First-principles data

According to DFT (r2SCAN), ZnCu2SiSe2S2 (space group No. 7) has an elastic shear modulus of 35 GPa and a tensile modulus of 91 GPa.
According to DFT (PBEsol), Ga5Ni (space group No. 140) has an elastic shear modulus of 48 GPa and a tensile modulus of 123 GPa.
At the DFT (r2SCAN) level, Cu8PdB8C31N32 (space group P1) shows an elastic shear modulus of 7 GPa and a tensile modulus of 22 GPa.
According to r2SCAN+U, Mo2LiO4 (space group No. 74) has an elastic shear modulus of 45 GPa and a tensile modulus of 115 GPa.
At the DFT (r2SCAN) level, La2MgCu2 (space group P4/mbm) shows an elastic shear modulus of 16 GPa and a tensile modulus of 44 GPa.
At the r2SCAN+rVV10 level, NdAg3Te3 (space group R-3) shows an elastic shear modulus of 14 GPa and a tensile modulus of 38 GPa.
At the r2SCAN+rVV10 level, ZnAg2SiTeS3 (space group No. 1) shows an elastic shear modulus of 18 GPa and a tensile modulus of 48 GPa.
According to DFT (r2SCAN), ZnCaGe (space group No. 194) has an elastic shear modulus of 40 GPa and a tensile modulus of 97 GPa.
According to DFT (r2SCAN), RbO3 (space group No. 4) has an elastic shear modulus of 9 GPa and a tensile modulus of 23 GPa.
At the DFT (r2SCAN) level, CrB-type RuTh shows an elastic shear modulus of 32 GPa and a tensile modulus of 89 GPa.
At the r2SCAN+rVV10 level, GaCaN (space group No. 129) shows an elastic shear modulus of 59 GPa and a tensile modulus of 145 GPa.
At the r2SCAN+rVV10 level, Na3YC3O9 (space group No. 40) shows an elastic shear modulus of 35 GPa and a tensile modulus of 91 GPa.
According to DFT (r2SCAN), NbLaN2 (space group No. 194) has an elastic shear modulus of 122 GPa and a tensile modulus of 308 GPa.
At the r2SCAN+rVV10 level, In3AgAs2Te2 (space group No. 5) shows an elastic shear modulus of 19 GPa and a tensile modulus of 50 GPa.
According to r2SCAN+rVV10, Er2SrSe4 (space group No. 62) has an elastic shear modulus of 32 GPa and a tensile modulus of 81 GPa.
According to DFT (r2SCAN), GaAu2Te3 (space group No. 9) has an elastic shear modulus of 15 GPa and a tensile modulus of 42 GPa.